According to PBEsol on HSE06 geometries, an In antisite on the P site in zinc-blende InP (space group F-43m) (charge +1, spin 3/2, about Td symmetry, nucleus: In with 3 P at 2.54 Å and 1 In at 2.84 Å, 2.84 Å from the atom with the most spin, mean of 4 alike) (remark: the isotropic part lacks core polarization) has a ¹¹⁵In isotropic hyperfine constant of 120 MHz and an anisotropic ¹¹⁵In hyperfine interaction constant b (A∥ = a + 2b) of 29.8 MHz.

According to r²SCAN+rVV10, a C atom (bonded to 3 H and C) of intact adsorbed acetic acid on clean diamond(100)-(2×1) surface with symmetric dimers (at a coverage of 0.99/nm²) (remark: a lower magnetic state wasn't used; at best metastable, as a reacted form is lower) has a minimum C–H bond length of 1.08 angstrom, a largest bond length d(C–H) of 1.09 angstrom, a d(C–C) of 1.51 angstrom and a z coordinate relative to the highest non-hydrogen atom of the slab without adsorbate of 2.5 angstrom.

According to r²SCAN, the Zr-F complex formed by replacing two Cu atoms with one Zr and one F in Cu (space group Fm-3m) (108-site supercell, 4.24 Å apart on lattice sites 3.57 Å apart, no shared host neighbours) has a minimum F-Cu distance of 2.20 angstrom and a distance of the fluorine atom from its nominal lattice position of 0.64 angstrom.

At the transition-state theory on r²SCAN+rVV10 level, the reaction NH3 → NH2* + H* (dissociative adsorption) on unpassivated GaN(10-10) surface (lateral cell area of 0.99 nm²) (remark: this method missed its lab check on barriers) shows a log10 of the surface reaction rate constant in s⁻¹, starting from the adsorbed state, at 100 °C of 11.7, a log10 of the surface reaction rate constant in s⁻¹, starting from the adsorbed state, at 200 °C of 11.9, a log10 of the surface reaction rate constant in s⁻¹, starting from the adsorbed state, at 300 °C of 12.0 and a log10 of the surface reaction rate constant in s⁻¹, starting from the adsorbed state, at 400 °C of 12.1.

At the r²SCAN level, a Zn atom (bonded to 4 O; 3.47 Å from the defect) at an O vacancy holding one H (charge -1; as H on metal; the missing O was bonded to 2 In and 2 Zn; nearest metals Zn at 1.9 Å, In at 2.1 Å, Zn at 2.7 Å, In at 3.0 Å and Ga at 3.2 Å) in amorphous InGaZnO_x (In/Ga/Zn molar ratio 1/1/2) (remark: not checked against measurements; a learned potential made the glass; metals trap two of the electrons, and in HSE06 such forms are almost never as stable as charge +1; without the cell's charged background, about 0.2 eV higher per unit of positive charge; with the core hole its sign may differ) shows an initial-state ΔBE(Zn 1s) vs. the Zn mean in the defect-free film of -0.27 eV and an initial-state zinc 1s core-electron binding energy minus that of the same atom without the defect of 0.28 eV.

At the r²SCAN+rVV10 level, 2H-MoS2 (P63/mmc) with Cl on 1% of the S sites (3.7×10²⁰ cm⁻³) (bulk layered crystal, periodic array of neutral dopants, at the undoped r2SCAN+rVV10 lattice, site symmetry m) (remark: not checked against measurements; another form is close in energy, and other methods may prefer it) shows an interatomic distance from Cl averaged over its first nearest neighbors (1NN) of 2.567 angstrom, a shortest distance from Cl to an atom in its first coordination shell of 2.486 angstrom, a max. Cl NN distance of 2.730 angstrom, a deviation of the chlorine position from the ideal site of 0.23 angstrom, a net magnetisation per impurity atom of 1 μB and a mean NN distance d_NN of the replaced atom (undoped host) of 2.405 angstrom.

At the r²SCAN level, a Ga atom (bonded to 4 O; to 5 O without the defect; 2.37 Å from the defect) at an O vacancy with one H 3.9 Å away (charge +1; as H on metal; the missing O was bonded to 3 Ga; the metals nearest to the vacant site are Ga at 1.8 Å, Ga at 2.1 Å, Ga at 2.4 Å, Ga at 2.9 Å and Ga at 3.2 Å) in amorphous Ga-Zn-O with Ga:Zn = 5:1 (remark: such values missed their lab check; a learned potential made the glass) shows a NQCC C_Q for Ga-71 of 11.7 MHz and an EFG tensor asymmetry of 0.75.

At the transition-state theory on RPBE//r²SCAN+rVV10 level, the reaction O-H* + O-GaCl2* → (O)2GaCl* + HCl (later ligand exchange; following O-H* + GaCl3 → O-GaCl2* + HCl; the grafted Ga is bonded to one O and two OH of the surface) on hydroxyl-covered β-Ga2O3(010) surface bearing 5.8 terminal and 5.8 bridging OH groups nm⁻² (lateral cell area of 1.37 nm²) (remark: r2SCAN+rVV10 missed its lab check on barriers; a lower path may exist; the saddle may be that of another motion) shows a base-10 logarithm of the barrier-crossing rate constant in s⁻¹ at 100 °C of -0.4, a base-10 logarithm of the barrier-crossing rate constant in s⁻¹ at 200 °C of 2.6, a base-10 logarithm of the barrier-crossing rate constant in s⁻¹ at 300 °C of 4.5 and a base-10 logarithm of the barrier-crossing rate constant in s⁻¹ at 400 °C of 5.9.